Computed values

[r²SCAN on HSE06 geometries] monoclinic HfO2, nearest-neighbor In_Hf–H_i pair, charge -1, spin 1/2, about C1 symmetry, nucleus: Hf with 7 O at 2.04 to 2.26 Å, 5.65 Å from the atom with the most spin (remark: this charge is never the stable one): atomic spin population (Voronoi partitioning) = 0.011 electrons
[DD-PBE0 on HSE06 geometries] 4H-SiC, carbon-site sulfur adjacent to silicon-site vanadium, 4H polytype, charge +2, spin 1/2, on the quasi-cubic site of C and the quasi-cubic site of Si, about Cs symmetry, nucleus: V with 4 C at 1.88 to 2.33 Å, 1 S at 2.38 Å and 1 Si at 2.61 Å, part of the defect and with the most spin: atomic spin population (Voronoi partitioning) = 0.934 electrons
[DD-PBE0 on HSE06 geometries] Si, nearest-neighbor Zn_Si–Li_i pair, charge 0, spin 1/2, about C1 symmetry, nucleus: Si with 4 Si at 2.36 to 2.37 Å, 7.69 Å from the atom with the most spin (remark: probably depends on the cell's size): atomic spin population (Voronoi partitioning) = 0.021 electrons